Within rev-vdW-DF2 on r²SCAN+rVV10 geometries, the reaction Si-F + HF → Si-F + HF of one molecule with one Si-F bond in fluorosilicate glass (SiOF) with 7 atomic percent fluorine (model composition Si36F8O68) (at one 1.58 Å bond picked for a low transition state, with the attacked Si bonded to F at 1.58, O at 1.60, O at 1.61 and O at 1.61 Å, and the leaving F to Si at 1.58 Å, the 1st of 2 such) (remark: not checked against measurements; the glass is a bond-switching model) is found to have an energy of the molecule beside the bond before it reacts (relative to the free gas and the empty glass) of -0.33 eV.
The reaction Si-H + HCl → Si-Cl + H2 of one molecule with one Si-H bond in hydrogenated amorphous silicon carbide (SiC:H) with 42% H (modelled as Si40C44H60) (at one 1.49 Å bond picked for a low transition state and for a low product, with the attacked Si bonded to 1 H and 3 C, and the leaving H to 1 Si) was studied in r²SCAN+rVV10 (remark: not checked against measurements; the glass is a bond-switching model), where its energy of the molecule beside the bond before it reacts (relative to the free gas and the empty glass) equals 0.05 eV.
The reaction Si-N + H2O → Si-OH + H-N of one molecule with one Si-N bond in amorphous SiOCN with 11% H (modelled as Si40O40N18C10H14) (at one 1.76 Å bond picked as typical, with the attacked Si bonded to 2 O and 2 N, and the leaving N to 3 Si at angles of 119° and 124° to the bond) was studied in r²SCAN on r²SCAN+rVV10 geometries (remark: not checked against measurements; the glass is a bond-switching model; includes a lasting rearrangement of the glass), where its energy of the molecule beside the bond before it reacts (relative to the free gas and the empty glass) equals -0.45 eV.
Within PBE0-D3(BJ) on r²SCAN+rVV10 geometries, the reaction Si-O + HBr → Si-Br + H-O of one molecule with one Si-O bond in organosilicate glass (SiCOH) with two methyl groups to three Si (modelled as Si27C18O45H54) (at one 1.61 Å bond picked as typical, with the attacked Si bonded to 4 O, and the leaving O to 2 Si at an angle of 145° to the bond) (remark: not checked against measurements; the glass is a bond-switching model) is found to have an energy of the molecule beside the bond before it reacts (relative to the free gas and the empty glass) of -0.45 eV.
The reaction Si-Si + H2 → Si-H + H-Si of one molecule with one Si-Si bond in amorphous hydrogenated silicon with 10 at.% hydrogen content (simulated as H12Si108) (one Si–Si bond (2.34 Å) chosen for a low-lying TS, with 4 Si around the attacked atom and 4 Si around the leaving atom, whose other bonds lie at 93°, 104° and 139° to it) was studied in r²SCAN+rVV10 (remark: not checked against measurements; a learned potential made the glass; some cells of the glass have a lower form), where its energy of the molecule beside the bond before it reacts (relative to the free gas and the empty glass) equals 0.23 eV.
The reaction Ge-S + HF → Ge-F + H-S of one molecule with one Ge-S bond in a-GeS2 (scission of a representative 2.27 Å bond, with 4 S around the attacked germanium and 2 Ge subtending 82° at the leaving sulfur) was studied in r²SCAN on r²SCAN+rVV10 geometries (remark: not checked against measurements; a learned potential made the glass), where its energy of the molecule beside the bond before it reacts (relative to the free gas and the empty glass) equals -0.17 eV.
The reaction Al-O + H2S → Al-SH + H-O of one molecule with one Al-O bond in a-Al2O3 (representative scissile bond of 1.82 Å, attacked Al center 5-fold coordinated by O, departing O 3-fold by Al, angled 118° and 132° from that bond) was studied in r²SCAN on r²SCAN+rVV10 geometries (remark: not checked against measurements; a learned potential made the glass; other bonds change too; the search is unsure in glasses with a metal; includes a lasting rearrangement of the glass), where its energy of the molecule beside the bond before it reacts (relative to the free gas and the empty glass) equals 4.65 eV.
The reaction Si-H + H2O → Si-OH + H2 of one molecule with one Si-H bond in Si-rich a-SiN:H with 13 at.% H (Si52N56H16 model) (one representative 1.48 Å bond, attacked Si coordinated by 1 H and 3 N, leaving H by 1 Si) was studied in rev-vdW-DF2 on r²SCAN+rVV10 geometries (remark: not checked against measurements; the glass is a bond-switching model), where its energy of the molecule beside the bond before it reacts (relative to the free gas and the empty glass) equals -0.51 eV.
The reaction P=O + HF → P(F)-OH of one molecule with one P=O bond in borophosphosilicate glass with three B and two P to 14 Si (modelled as Si28B6P4O75) (at one 1.45 Å bond picked as typical, with the attacked P bonded to O at 1.45, O at 1.57, O at 1.57 and O at 1.58 Å, and the double bond's O to P at 1.45 Å, the 2nd of 2 such) was studied in rev-vdW-DF2 on r²SCAN+rVV10 geometries (remark: not checked against measurements; the glass is a bond-switching model), where its energy of the molecule beside the bond before it reacts (relative to the free gas and the empty glass) equals -0.79 eV.
The reaction Si-N + H2O → Si-OH + H-N of one molecule with one Si-N bond in amorphous Si46N32C26H28 (SiCN:H, [H] = 21 at.%) (at one Si–N bond (1.84 Å) chosen for its low-lying transition state, where the attacked Si has 1 N and 3 C neighbors and the leaving N has 3 Si, at 84° and 132° to the bond) was studied in r²SCAN on r²SCAN+rVV10 geometries (remark: not checked against measurements; the glass is a bond-switching model; this glass's gap and easiest reactions may be those of defects), where its energy of the molecule beside the bond before it reacts (relative to the free gas and the empty glass) equals -0.24 eV.
Within PBE0-D3(BJ) on r²SCAN+rVV10 geometries, the reaction B-N + NH3 → B-NH2 + H-N of one molecule with one B-N bond in amorphous SiBCN network in which 8% of the atoms are hydrogen (simulation cell Si28B24N54C8H10) (B–N scission at a site chosen as representative, 1.58 Å bond, target B bound to 3 N, leaving-group N shared by 3 B and 1 Si at 103°, 106° and 136° to the cleaved bond) (remark: not checked against measurements; the glass is a bond-switching model; other bonds change too; this glass's gap and easiest reactions may be those of defects) is found to have an energy of the molecule beside the bond before it reacts (relative to the free gas and the empty glass) of -0.55 eV.
The reaction Si-CH3 + H2O → Si-OH + CH4 of one molecule with one Si-CH3 bond in hydrogenated amorphous silicon carbonitride (SiCN:H) with 39% H (modelled as Si36N22C28H54) (at one 1.87 Å bond picked as typical, with the attacked Si bonded to 1 H and 3 C, and the leaving C to 3 H and 1 Si at angles of 105°, 113° and 114° to the bond) was studied in r²SCAN+rVV10 (remark: not checked against measurements; the glass is a bond-switching model), where its energy of the molecule beside the bond before it reacts (relative to the free gas and the empty glass) equals -0.46 eV.
Within r²SCAN+rVV10, the reaction Si-O + HBr → Si-Br + H-O of one molecule with one Si-O bond in carbon-bridged OSG (SiCOH) with bridging CH2:O = 1:3 (model Si32C16O48H32) (scission of a representative 1.6 Å bond, with 4 O around the attacked silicon and 2 Si subtending 158° at the leaving oxygen) (remark: not checked against measurements; the glass is a bond-switching model) is found to have an energy of the molecule beside the bond before it reacts (relative to the free gas and the empty glass) of -0.39 eV.
Within rev-vdW-DF2 on r²SCAN+rVV10 geometries, the reaction P-O + H2 → P-H + H-O of one molecule with one P-O bond in phosphosilicate glass (P/Si molar ratio 0.125, simulated as Si32P4O74) (for cleavage of an individual 1.55 Å P–O bond chosen for a low-lying transition state, target P bearing 4 O, departing O shared by 1 P and 1 Si, bridging angle 147°) (remark: not checked against measurements; the glass is a bond-switching model) is found to have an energy of the molecule beside the bond before it reacts (relative to the free gas and the empty glass) of 0.00 eV.
The reaction Si-CH3 + HF → Si-F + CH4 of one molecule with one Si-CH3 bond in OSG network (SiCOH) of composition Si30C10O55H30 with a third as many CH3 groups as silicon atoms (scission of a representative 1.84 Å bond, with 3 O and 1 C around the attacked silicon and 3 H and 1 Si around the leaving carbon, whose other bonds lie 111°, 111° and 111° from it) was studied in r²SCAN on r²SCAN+rVV10 geometries (remark: not checked against measurements; the glass is a bond-switching model), where its energy of the molecule beside the bond before it reacts (relative to the free gas and the empty glass) equals -0.45 eV.
The reaction B-O + HF → B-F + H-O of one molecule with one B-O bond in BSG (Si30B8O72, B:Si = 4:15) (B–O scission at a site chosen as representative, 1.36 Å bond, target B bound to 3 O, leaving-group O shared by 1 B and 1 Si with a bridging angle of 145°) was studied in rev-vdW-DF2 on r²SCAN+rVV10 geometries (remark: not checked against measurements; the glass is a bond-switching model), where its energy of the molecule beside the bond before it reacts (relative to the free gas and the empty glass) equals -0.39 eV.